Simulation summary

r2SCAN predicts that Ta3Mo4 (I4/mmm) has a bulk modulus K of 247 GPa.

r2SCAN predicts that K2Ag2SnSe4 (P2/c) has an electronic contribution to the dielectric constant from r2SCAN of 5.69.

r²SCAN+U+rVV10 gives a (0001) slab of Na3MoCl6 (P-31c) a surface energy γ of 0.3 J/m^2.

r2SCAN gives RbCu2Sb2 (C2/m) a magnetization M of 0.0 μ_B/atom.

r2SCAN predicts that a (01-15) slab of MgHf3N4 (R-3m) has a work function φ of 2.9 eV.

r2SCAN predicts that Mg2FeIr5B2 (P4/mbm) has a cell volume per atom of 13 A^3/atom.

r²SCAN+rVV10 gives RbAlH2 (Cmcm) an E_form of -0.3 eV/atom.

r2SCAN predicts that Pt5Cu6 (P1) has a bulk modulus K of 208 GPa.

r2SCAN gives BaMg2Ge2 (I4/mmm) a ρ of 4.46 g/cc, a ΔE vs. competing phases of -13 meV atom⁻¹, a cohesion energy of 3.20 eV/atom and a density of states at the Fermi level of 0.17 per eV per atom.

r²SCAN+rVV10 predicts that a (010) slab of FeAsTe (P21/c) (spin-unpolarized) has a surface energy γ of 1.3 J/m^2.

HSE06 predicts that Cu2CdSnSe3S (Cm) has a calculated lowest direct bandgap of 0.82 eV, a ρ of 5.43 g/cc and a ΔE vs. competing phases of 3 meV atom⁻¹.

r²SCAN+U+rVV10 gives Sr2NiUO6 (P21/c) a ρ of 7.00 g/cc and a ΔE vs. competing phases of 9 meV atom⁻¹.

r²SCANh predicts that Mg8Hg7CdZn16S32 (P-42m) has a calculated band gap of 2.8 eV.

r2SCAN gives Pd4GeAs3 (Pm) a cell volume per atom of 17 A^3/atom.

r2SCAN predicts that TlCaBr3 (Cmcm) has a dE_g/dT near 300 K (fixed lattice, r2SCAN phonons) of -1.291 meV/K.

HSE06 predicts that In2ZrSe3 (P21/m) has a calculated lowest direct bandgap of 0.66 eV and a bandgap calculated with spin–orbit coupling (SOC) of 0.59 eV.